First-principles data

trigonal cesium calcium erbium bromide (CsCaErBr6) (P312) | r²SCAN+rVV10 | electrons per atom (filled shells, Cs 5p) 6.0 | band centre from the valence band top (filled shells, Cs 5p) -6.11 eV | electrons per atom (filled shells, Er 5d) 1.7 | electrons per atom (filled shells, Br 4p) 5.6 | band centre from the valence band top (filled shells, Br 4p) -0.88 eV
Sc6As2Te3Se (C2/m) | r2SCAN | electrons per atom (filled shells, Sc 3d) 1.9 | band centre from the Fermi level (filled shells, Sc 3d) -2.92 eV | electrons per atom (filled shells, As 4s) 1.6 | band centre from the Fermi level (filled shells, As 4s) -11.69 eV | electrons per atom (filled shells, As 4p) 4.1 | band centre from the Fermi level (filled shells, As 4p) -3.59 eV
rhombohedral Sc-Rh-Cu-In compound Sc4Rh2CuIn (R-3m) | r2SCAN | electrons per atom (filled shells, Sc 3d) 1.8 | band centre from the Fermi level (filled shells, Sc 3d) -2.13 eV | electrons per atom (filled shells, Rh 4d) 8.4 | band centre from the Fermi level (filled shells, Rh 4d) -2.62 eV | electrons per atom (filled shells, Cu 3d) 9.7 | band centre from the Fermi level (filled shells, Cu 3d) -3.37 eV
monoclinic H6N2RbSe (C2/c) | r²SCAN+rVV10 | electrons per atom (filled shells, Rb 4p) 6.0 | band centre from the Fermi level (filled shells, Rb 4p) -11.68 eV | electrons per atom (filled shells, N 2p) 4.3 | band centre from the Fermi level (filled shells, N 2p) -7.18 eV | electrons per atom (filled shells, H 1s) 0.5 | band centre from the Fermi level (filled shells, H 1s) -8.96 eV
monoclinic C17H15BrO2 (P21) | r²SCAN+rVV10 | electrons per atom (filled shells, Br 4p) 5.0 | band centre from the valence band top (filled shells, Br 4p) -2.74 eV
tetragonal Al2CuIr2Ti2V (P-4m2) | r2SCAN | electrons per atom (filled shells, Ti 3d) 2.9 | band centre from the Fermi level (filled shells, Ti 3d) -2.38 eV | electrons per atom (filled shells, V 3d) 3.9 | band centre from the Fermi level (filled shells, V 3d) -1.73 eV | electrons per atom (filled shells, Ir 5d) 8.0 | band centre from the Fermi level (filled shells, Ir 5d) -3.43 eV
trigonal Y-Pd-Al compound Y2PdAl6 (P-3m1) | r2SCAN | electrons per atom (filled shells, Y 4d) 2.3 | band centre from the Fermi level (filled shells, Y 4d) -1.98 eV | electrons per atom (filled shells, Pd 4d) 9.3 | band centre from the Fermi level (filled shells, Pd 4d) -3.87 eV | electrons per atom (filled shells, Al 3p) 2.2 | band centre from the Fermi level (filled shells, Al 3p) -3.15 eV
La3YTi4O14 (R-3m) | r2SCAN | electrons per atom (filled shells, Ti 3d) 1.9 | band centre from the valence band top (filled shells, Ti 3d) -2.82 eV | electrons per atom (filled shells, O 2p) 4.8 | band centre from the valence band top (filled shells, O 2p) -1.99 eV
In2TeO6 (Pnnm) | r2SCAN | electrons per atom (filled shells, In 5s) 0.5 | band centre from the valence band top (filled shells, In 5s) -4.82 eV | electrons per atom (filled shells, In 5p) 0.7 | band centre from the valence band top (filled shells, In 5p) -3.07 eV | electrons per atom (filled shells, Te 5s) 0.7 | band centre from the valence band top (filled shells, Te 5s) -8.95 eV
orthorhombic La-Pd-Ga compound La2Pd2Ga (Immm) | r2SCAN | electrons per atom (filled shells, Ga 4s) 1.2 | band centre from the Fermi level (filled shells, Ga 4s) -6.31 eV | electrons per atom (filled shells, Ga 4p) 2.2 | band centre from the Fermi level (filled shells, Ga 4p) -1.93 eV
rhombohedral Ca-Pd-Au-Ga compound CaPdAu2Ga4 (R-3m) | r2SCAN | electrons per atom (filled shells, Ga 4p) 2.2 | band centre from the Fermi level (filled shells, Ga 4p) -3.56 eV
rhombohedral scandium tin oxide (ScSnO2) (R-3m) | r2SCAN | electrons per atom (filled shells, Sc 3d) 1.2 | band centre from the Fermi level (filled shells, Sc 3d) -4.73 eV | electrons per atom (filled shells, Sn 5s) 1.5 | band centre from the Fermi level (filled shells, Sn 5s) -6.40 eV | electrons per atom (filled shells, Sn 5p) 1.8 | band centre from the Fermi level (filled shells, Sn 5p) -4.17 eV
Y2Ni4ZnAs3 (P-4m2) | r2SCAN | electrons per atom (filled shells, Y 4d) 2.3 | band centre from the Fermi level (filled shells, Y 4d) -2.93 eV | electrons per atom (filled shells, Ni 3d) 8.9 | band centre from the Fermi level (filled shells, Ni 3d) -2.06 eV | electrons per atom (filled shells, Zn 3d) 9.9 | band centre from the Fermi level (filled shells, Zn 3d) -7.61 eV
rhombohedral Y-Ni-Rh compound Y2NiRh3 (R-3m) | r2SCAN | electrons per atom (filled shells, Y 4d) 2.1 | band centre from the Fermi level (filled shells, Y 4d) -2.63 eV | electrons per atom (filled shells, Ni 3d) 8.8 | band centre from the Fermi level (filled shells, Ni 3d) -1.85 eV | electrons per atom (filled shells, Rh 4d) 8.3 | band centre from the Fermi level (filled shells, Rh 4d) -2.65 eV
YBi(PO4)2 (I-4m2) | r2SCAN | electrons per atom (filled shells, P 3p) 1.0 | band centre from the valence band top (filled shells, P 3p) -5.28 eV | electrons per atom (filled shells, O 2p) 5.0 | band centre from the valence band top (filled shells, O 2p) -2.95 eV
Ba2LuSbO6 (Fm-3m) | r2SCAN | electrons per atom (filled shells, Ba 5p) 5.9 | band centre from the valence band top (filled shells, Ba 5p) -10.51 eV | electrons per atom (filled shells, Lu 5d) 1.4 | band centre from the valence band top (filled shells, Lu 5d) -2.55 eV | electrons per atom (filled shells, Lu 4f) 14 | band centre from the valence band top (filled shells, Lu 4f) -1.46 eV
trigonal Y-Au-In compound Y2Au6In (P-3m1) | r2SCAN | electrons per atom (filled shells, In 5p) 2.6 | band centre from the Fermi level (filled shells, In 5p) -3.33 eV
tetragonal magnesium gold indium selenide (Mg2AuInSe4) (I-42m) | r²SCAN+rVV10 | electrons per atom (filled shells, Au 5d) 9.8 | band centre from the valence band top (filled shells, Au 5d) -2.48 eV | electrons per atom (filled shells, In 5s) 1.0 | band centre from the valence band top (filled shells, In 5s) -6.40 eV | electrons per atom (filled shells, In 5p) 1.6 | electrons per atom (filled shells, Se 4p) 5.0
triclinic Mo2O13P3 (P-1) | r²SCAN+U | electrons per atom (filled shells, Mo 4d) 3.4 | band centre from the valence band top (filled shells, Mo 4d) -5.36 eV | electrons per atom (filled shells, P 3p) 1.0 | band centre from the valence band top (filled shells, P 3p) -6.66 eV | electrons per atom (filled shells, O 2p) 4.9 | band centre from the valence band top (filled shells, O 2p) -4.26 eV
orthorhombic strontium zinc arsenide (Sr2ZnAs2) (Ibam) | r²SCAN+rVV10 | electrons per atom (filled shells, Zn 3d) 10 | band centre from the valence band top (filled shells, Zn 3d) -7.23 eV | electrons per atom (filled shells, As 4s) 1.8 | band centre from the valence band top (filled shells, As 4s) -10.17 eV | electrons per atom (filled shells, As 4p) 4.9 | band centre from the valence band top (filled shells, As 4p) -1.83 eV
orthorhombic lanthanum gold germanide (La4AuGe) (Pnma) | r2SCAN | electrons per atom (filled shells, Ge 4s) 1.4 | band centre from the Fermi level (filled shells, Ge 4s) -7.93 eV | electrons per atom (filled shells, Ge 4p) 2.9 | band centre from the Fermi level (filled shells, Ge 4p) -1.82 eV
orthorhombic Sc-Pd-Bi compound Sc6Pd5Bi (Immm) | r2SCAN | electrons per atom (filled shells, Bi 6p) 3.9 | band centre from the Fermi level (filled shells, Bi 6p) -3.59 eV
wurtzite cadmium sulfide | r²SCAN+rVV10 | electrons per atom (filled shells, Cd 4d) 10 | band centre from the valence band top (filled shells, Cd 4d) -7.55 eV | electrons per atom (filled shells, S 3p) 5.2 | band centre from the valence band top (filled shells, S 3p) -2.01 eV
AlTaO4 (I41/a) | r2SCAN | electrons per atom (filled shells, Al 3p) 0.6 | band centre from the valence band top (filled shells, Al 3p) -3.97 eV | electrons per atom (filled shells, Ta 5d) 2.2 | band centre from the valence band top (filled shells, Ta 5d) -4.01 eV | electrons per atom (filled shells, O 2p) 5.0 | band centre from the valence band top (filled shells, O 2p) -2.74 eV
KNaAgF6 (C2) | r2SCAN | electrons per atom (filled shells, K 3p) 6.0 | band centre from the valence band top (filled shells, K 3p) -10.13 eV | electrons per atom (filled shells, Ag 4d) 8.6 | band centre from the valence band top (filled shells, Ag 4d) -4.91 eV | electrons per atom (filled shells, F 2p) 5.6 | band centre from the valence band top (filled shells, F 2p) -2.40 eV
BaCuAs2O7 (P21/c) | r²SCAN+U | electrons per atom (filled shells, Ba 5p) 5.9 | band centre from the valence band top (filled shells, Ba 5p) -9.84 eV | electrons per atom (filled shells, Cu 3d) 9.2 | band centre from the valence band top (filled shells, Cu 3d) -2.94 eV | electrons per atom (filled shells, As 4s) 0.5 | band centre from the valence band top (filled shells, As 4s) -8.49 eV
orthorhombic manganese scandium nitride (MnSc3N4) (Cmmm) | r2SCAN | electrons per atom (filled shells, Mn 3d) 5.1 | band centre from the Fermi level (filled shells, Mn 3d) -3.58 eV | electrons per atom (filled shells, Sc 3d) 1.4 | band centre from the Fermi level (filled shells, Sc 3d) -3.59 eV | electrons per atom (filled shells, N 2p) 4.3 | band centre from the Fermi level (filled shells, N 2p) -3.55 eV
tetragonal Zr-Pd-Zn compound Zr2Pd9Zn (P4/mmm) | r2SCAN | electrons per atom (filled shells, Zr 4d) 2.8 | band centre from the Fermi level (filled shells, Zr 4d) -3.10 eV | electrons per atom (filled shells, Pd 4d) 9.3 | band centre from the Fermi level (filled shells, Pd 4d) -2.88 eV | electrons per atom (filled shells, Zn 3d) 10 | band centre from the Fermi level (filled shells, Zn 3d) -6.86 eV
orthorhombic Ti-In-Bi compound Ti6InBi (Amm2) | r2SCAN | electrons per atom (filled shells, Ti 3d) 3.0 | band centre from the Fermi level (filled shells, Ti 3d) -1.21 eV | electrons per atom (filled shells, In 5s) 1.2 | band centre from the Fermi level (filled shells, In 5s) -6.31 eV | electrons per atom (filled shells, In 5p) 2.9 | band centre from the Fermi level (filled shells, In 5p) -2.35 eV
Sr2HfVO6 (C2/m) | r²SCAN+U | electrons per atom (filled shells, Hf 5d) 1.8 | band centre from the valence band top (filled shells, Hf 5d) -4.29 eV | electrons per atom (filled shells, V 3d) 2.9 | band centre from the valence band top (filled shells, V 3d) -3.61 eV | electrons per atom (filled shells, O 2p) 5.1 | band centre from the valence band top (filled shells, O 2p) -3.32 eV
tetragonal Sc-Pd-Ga compound Sc2PdGa8 (P4/mmm) | r2SCAN | electrons per atom (filled shells, Ga 4p) 2.1 | band centre from the Fermi level (filled shells, Ga 4p) -3.96 eV
triclinic B2BaS6Te2 (P-1) | r²SCAN+rVV10 | electrons per atom (filled shells, Ba 5p) 6.0 | band centre from the valence band top (filled shells, Ba 5p) -12.42 eV | electrons per atom (filled shells, B 2p) 2.3 | electrons per atom (filled shells, Te 5s) 1.9 | band centre from the valence band top (filled shells, Te 5s) -11.28 eV | electrons per atom (filled shells, Te 5p) 3.6